First-principles data

Task: estimate the r2SCAN+rVV10 result for a-In–Hf–O (34.8 at.% In, 4.3 at.% Hf and 60.9 at.% O) (remark: a learned potential made the glass).
Answer: mean Born charge of Hf 4.86 e, mean Born charge of In 3.25 e and mean Born charge of O -2.21 e

Q: What does r2SCAN+rVV10 give for a-AgGeTe (atomic ratio Ag:Ge:Te = 19:30:51) (remark: a learned potential made the glass; this method failed its lab check; its conductivities tend to be low)?
A: The diffuson thermal conductivity (Allen-Feldman) at 300 K is 0.166 W/(m K) and the thermal diffusivity coefficient at 300 K is 0.118 mm²/s.

Q: What does r2SCAN+rVV10 give for amorphous Si78B22 oxynitride with 45% N (remark: a learned potential made the glass; the cells have voids)?
A: The mean Born charge of B is 2.02 e, the mean Born charge of N is -2.11 e, the mean Born charge of O is -1.79 e and the mean Born charge of Si is 3.25 e.

Task: estimate the r2SCAN+rVV10 result for a-Si–Zr–Ge–O (20.3 at.% Si, 7 at.% Zr, 6 at.% Ge and 66.7 at.% O) (remark: a learned potential made the glass).
Answer: harmonic specific heat at 100 K 0.232 J/(g K), harmonic specific heat at 150 K 0.351 J/(g K), harmonic specific heat at 200 K 0.448 J/(g K), harmonic specific heat at 250 K 0.527 J/(g K), harmonic specific heat at 300 K 0.592 J/(g K) and harmonic specific heat at 400 K 0.687 J/(g K)

Task: estimate the a learned potential result for amorphous Ge9Sb8Te70.5Se12.4.
Answer: dens. 5.512 g/cm³, number density of atoms 28.582 atoms/nm³ and average coordination number Z 2.573

Task: estimate the HSE result for Re substituting for Si (Re_Si) in a-SiO2 (remark: this method failed its lab check; a learned potential made the glass; HSE06 spreads holes too much in silica).
Answer: site-to-site spread (1σ) of the (+2/+1) transition level above the valence band maximum 0.11 eV, site-to-site spread (1σ) of the (+1/0) transition level above the valence band maximum 0.19 eV and site-to-site spread (1σ) of the (0/-1) transition level above the valence band maximum 0.27 eV

Task: estimate the r2SCAN+rVV10 result for a-Si–Ca–Y–O–N (28.5 at.% Si, 6.7 at.% Ca, 4.4 at.% Y, 40.5 at.% O and 19.9 at.% N) (remark: a learned potential made the glass).
Answer: harmonic specific heat at 500 K 0.845 J/(g K) and harmonic specific heat at 600 K 0.895 J/(g K)

Task: estimate the r2SCAN+rVV10 result for a-B–La–Si–Ti–O (24.1 at.% B, 9.3 at.% La, 2.7 at.% Si, 2.7 at.% Ti and 61.1 at.% O) (remark: a learned potential made the glass).
Answer: dens. 3.659 g/cm³, modulus of elasticity in tension 60.665 GPa, ⟨CN_cation⟩ 4.506, average bond length d_avg 1.931 Å and ΔEf -2.968 eV per atom